- non-crystalline In-Zn oxide of metal composition In:Zn = 1:3, O atom (neighbours In at 2.11 Å (which has 5 O), In at 2.16 Å (6 O), In at 2.23 Å (6 O), Zn at 2.26 Å (4 O), Zn at 2.34 Å (5 O); 2.33 Å from the defect) at interstitial H (charge -1; as H on metal; nearest metals Zn at 1.7 Å, Zn at 1.7 Å, In at 2.6 Å, Zn at 2.8 Å and Zn at 3.0 Å): HSE06 ΔSCF on r2SCAN geometries (remark: not checked against measurements; a learned potential made the glass; usually not the lowest form at this charge; includes a lasting rearrangement of the glass; without the cell's charged background, about 0.2 eV higher per unit of positive charge) O 1s core-level binding energy shift relative to the O average in the defect-free film -0.47 eV
- amorphous In-Ga-Zn oxide (In:Ga:Zn = 2:1:1), O atom (neighbours Zn at 2.03 Å (which has 3 O), Zn at 2.04 Å (4 O), In at 2.19 Å (5 O), In at 2.23 Å (6 O); 2.52 Å from the defect) at interstitial H (charge -1; as H on metal; nearest metals Zn at 1.7 Å, In at 2.0 Å, Ga at 2.7 Å, In at 3.2 Å and In at 3.3 Å): HSE06 ΔSCF on r2SCAN geometries (remark: not checked against measurements; a learned potential made the glass; usually not the lowest form at this charge; without the cell's charged background, about 0.2 eV higher per unit of positive charge) O 1s core-level binding energy shift relative to the O average in the defect-free film -0.91 eV
- Ga2O3 with an amorphous structure, O atom (of a hydroxyl; neighbours Ga at 1.90 Å (which has 5 O), Ga at 2.01 Å (6 O); H at 0.969 Å; 0.97 Å from the defect) at interstitial H (charge +1; as a hydroxyl; nearest metals Ga at 2.3 Å, Ga at 2.6 Å, Ga at 2.7 Å, Ga at 2.8 Å and Ga at 2.9 Å): LAK ΔSCF on r2SCAN geometries (remark: a learned potential made the glass; includes a lasting rearrangement of the glass; without the cell's charged background, about 0.2 eV higher per unit of positive charge) O 1s core-level binding energy shift relative to the O average in the defect-free film 1.51 eV
- monoclinic HfZrO4 (space group Pc, monoclinic), Hf-site Mg (Mg_Hf), polar orthorhombic phase, Hf and Zr in alternate (001) planes, charge -2, atom: O with 2 Zr at 2.07 to 2.21 Å, 1 Hf at 2.15 Å and 1 Mg at 2.29 Å, 2.3 Å from the defect: HSE06 ΔSCF on r2SCAN geometries (remark: such values missed their lab check) O 1s binding energy shift with respect to the corresponding site in the pristine bulk -0.82 eV, O 1s XPS chemical shift vs. the mean of all oxygen sites in the defect-free crystal -0.57 eV
- Si(110)/SiO2/HfO2 stack, O atom (bonded to 1 Si at 1.62 Å and 1 Hf at 1.95 Å with an angle of 143°; 2.0 Å into the amorphous SiO2 from the SiO2/HfO2 interface nearest the channel's upper face) in a stack: PBEsol ΔSCF on HSE06 geometries (remark: atoms' shifts narrowly missed their lab check; one small model of the interface) O 1s core-level shift relative to the mean binding energy inside the amorphous SiO2 on the channel's top face -0.98 eV, initial-state O 1s CLS vs. the mean line inside a-SiO2 on the upper channel face -0.36 eV, final-state shift ΔE_final(O 1s) from the mean line inside the a-SiO2 on the upper channel surface -0.62 eV
- ZnO, Zn-site Sn (Sn_Zn), charge +2, atom: O with 1 Sn at 1.97 Å and 3 Zn at 2.07 to 2.09 Å, 2.0 Å from the defect: r2SCAN ΔSCF (remark: such values missed their lab check) O 1s XPS chemical shift relative to the defect-free host 1.78 eV, initial-state O 1s binding-energy shift with respect to the pristine crystal 1.92 eV, ΔEB(O 1s) due to final-state effects (vs. the pristine host) -0.14 eV
- 2H-WSe2 (space group P63/mmc), O on Se's site next to a vacancy of W, 2H polytype, at the measured lattice, charge -2, atom: O with 2 W at 1.95 to 1.97 Å, part of the defect: r2SCAN ΔSCF (remark: such values missed their lab check; the ground state's spin is unsure) O 1s core-level shift with respect to O_Se in the 0 charge state -1.74 eV, initial-state contribution to the O 1s core-level shift relative to substitutional O on the Se site in charge state 0 -1.55 eV, final-state screening term in ΔEB(O 1s) relative to O_Se(q = 0) -0.19 eV
- SiO2 on Si3N4, O atom (bonded to 2 Si at 1.65 to 1.67 Å with an angle of 140°; 2.4 Å from the defect's centre; 2.7 Å into the amorphous SiO2 from the interface) at an O vacancy (charge 0; 4.0 Å into the amorphous SiO2 from the interface) in a stack: HSE06 ΔSCF (remark: atoms' shifts narrowly missed their lab check; one small model of the interface) defect-induced shift in the O 1s binding energy of the same atom -0.26 eV
- amorphous mixed oxide of indium, gallium and zinc in the atomic proportions 1:3:6, O atom (neighbours Ga at 1.83 Å (which has 4 O), Zn at 1.85 Å (3 O), Zn at 1.94 Å (3 O); 2.5 Å from the defect) at an O vacancy holding one H (charge +1; as H on metal; the missing O was bonded to 2 Ga and 1 Zn; nearest metals Ga at 1.8 Å, Zn at 2.3 Å, Ga at 2.3 Å, Zn at 3.1 Å and Ga at 3.1 Å): HSE06 ΔSCF on r2SCAN geometries (remark: not checked against measurements; a learned potential made the glass; without the cell's charged background, about 0.2 eV higher per unit of positive charge) O 1s core-level binding energy shift relative to the O average in the defect-free film 0.35 eV
- a-HfO2 on a-InGaZnO4, O atom (bonded to 1 O at 1.48 Å and 3 Hf at 2.18 to 2.66 Å; 5.3 Å from the defect's centre; 4.0 Å into the amorphous HfO2 from the interface) at an O vacancy with added 2 F (charge +2; 0.9 Å into the amorphous HfO2 from the interface) in a stack: r2SCAN ΔSCF on HSE06 geometries (remark: atoms' shifts narrowly missed their lab check; one small model of the interface; includes a wider rearrangement of the stack; atoms move off their sites; a final state kept from drawing electrons into an empty level; the band offset between the layers probably has the wrong sign) core-level shift (CLS) of O 1s from its mean binding energy inside the pristine (defect-free) amorphous InGaZnO4 1.87 eV
- amorphous In-Zn oxide (In:Zn = 1:1), O atom (neighbours Zn at 1.85 Å (which has 4 O), In at 2.13 Å (6 O), In at 2.19 Å (6 O); 3.82 Å from the defect) at an O vacancy (charge 0; the missing O was bonded to 4 In; nearest metals In at 1.7 Å, In at 2.2 Å, In at 2.3 Å, In at 2.6 Å and Zn at 3.1 Å): HSE06 ΔSCF on r2SCAN geometries (remark: not checked against measurements; a learned potential made the glass; includes a lasting rearrangement of the glass) O 1s core-level binding energy shift relative to the O average in the defect-free film -0.54 eV
- amorphous In-Ga oxide (In:Ga = 1:5), O atom (of a hydroxyl; neighbours Ga at 1.96 Å (which has 5 O), In at 2.15 Å (6 O); H at 0.995 Å; 1.0 Å from the defect) at interstitial H (charge +1; as a hydroxyl; nearest metals Ga at 2.4 Å, Ga at 2.5 Å, In at 2.5 Å, Ga at 2.8 Å and Ga at 2.9 Å): LAK ΔSCF on r2SCAN geometries (remark: a learned potential made the glass; without the cell's charged background, about 0.2 eV higher per unit of positive charge) O 1s core-level binding energy shift relative to the O average in the defect-free film 1.49 eV